Calculated properties

crystal & symmetry & system & method & remark & ω_max(Γ) [cm^-1] \\
\hline
C1 Si1 Y3 & Pm3̄m, #221 & - & HSE06 & without LO-TO splitting & 452 \\
Mg3 O8 Si1 Zn3 & C2/m, #12 & - & PBEsol & without LO-TO splitting & 627 \\
Al2 Ca1 Cu4 Hf1 & P6̄m2, #187 & - & MACE-MPA-0 (machine-learned potential) & without LO-TO splitting & 302 \\
Ru1 Ta1 Ti1 W1 & F4̄3m, #216 & lattice parameters set to TaWMoRu values & PBEsol & without LO-TO splitting & 286 \\
NbRhNi2 & P4/mmm & - & SevenNet-l3i5 (machine-learned potential) & without LO-TO splitting & 228 \\
Ge3 Y2 Zn1 & P6̄m2, #187 & - & PBEsol & without LO-TO splitting & 252 \\
As1 Mg4 P2 Rb1 & P4/mmm, #123 & +3.6% [100] uniaxial strain & HSE06 & without LO-TO splitting & 360 \\
Ge1 Si4 & I4̄m2, #119 & - & PET-OMAD-S (machine-learned potential) & without LO-TO splitting & 489 \\
K1 Po2 Y1 & P6₃/mmc, #194 & - & vdW-DF-C09 & without LO-TO splitting & 177 \\
V5Ge & Cmmm & - & HSE06 & without LO-TO splitting & 345 \\
K2 Li2 Se1 Te1 & P4mm, #99 & -2.4% [110] uniaxial strain & r²SCAN+D3(BJ) & without LO-TO splitting & 366 \\
O1 S1 Sn1 & P2₁2₁2, #18 & - & r²SCAN+rVV10 & without LO-TO splitting & 576 \\